Relaxed structures from a DFT study of the gas-phase addition OsO4 + HI → OsO3(OH)I

They can include metastable forms and fragments. Learned potentials proposed many of the starting structures.

A free molecule (1 H, 1 I, 4 O and 1 Os atoms, singlet), relaxed in ωB97X-D3(BJ):
7
pbc="F F F"
Os -0.127 -0.299 0.459
I -0.43 -0.581 -2.179
O 0.523 1.388 -0.184
H 0.736 1.495 -1.118
O 1.349 -0.763 1.108
O -0.943 -1.784 0.381
O -1.107 0.543 1.534

A free molecule (1 H, 1 I, 4 O and 1 Os atoms, singlet), relaxed in ωB97X-D3(BJ):
7
pbc="F F F"
Os 0.08 -0.352 0.448
I -1.236 -0.291 -1.971
O 0.552 1.378 -0.197
H 0.15 1.541 -1.066
O 0.82 -1.752 -0.094
O -1.407 -0.69 1.139
O 1.041 0.166 1.741
